Computed values

Mo(110) (bare) against a-Si₃N₄ terminated by NH₂ at 4.3 per nm² and NH at 4.3 per nm², initial uptake of MoO2Cl2 after the inhibitor trichloro(propyl)silane (100 Pa; a full layer wherever it stays), precursor at 10 Pa | transition-state theory on r²SCAN+rVV10 (no better than guessing on published processes) (remark: this method missed its lab check on sticking probabilities; first steps on ideal surfaces, not a film's selectivity; one patch of a glass that a learned potential made; the limits are for a further step that takes 1 s or no time; the slab has a lower form; this approach missed its lab check on selectivity; uptake on Mo(110) may be too high; uptake on Si3N4 is rough) | log10 uptake-rate ratio, Mo(110) over Si₃N₄, at 250 °C (lower bound): 5.7 | log10 uptake-rate ratio, Mo(110) over Si₃N₄, at 400 °C (lower bound): 1.3 | upper limit of log10 of the uptake rate on Mo(110) over that on Si₃N₄ at 250 °C: 9.0 | upper limit of log10 of the uptake rate on Mo(110) over that on Si₃N₄ at 400 °C: 8.0